Computed values

1. Br-covered Cu(111) at a coverage of 9.1 Br atoms/nm², starting from the clean surface, 0.66 nm² cell: r2SCAN+rVV10 (remark: a rebuilt layer, which a real surface needn't reach; from a provisional projection) mean ICOHP for Br-Cu pairs where the added Br binds to 4 Cu -1.07 eV, mean Br-Cu bond order (ICOBI) for added Br bonded to 4 Cu 0.16